DFT results

## gaseous NBr3⁻, doublet, anion of: nitrogen tribromide
ωB97X-D3(BJ) results
shortest centre–ligand N–Br bond distance: 1.885 angstrom
longest N(center)–Br(ligand) distance: 2.612 angstrom
smallest Br–N–Br bond angle: 104 degrees
widest angle at nitrogen between two N–Br bonds: 108 degrees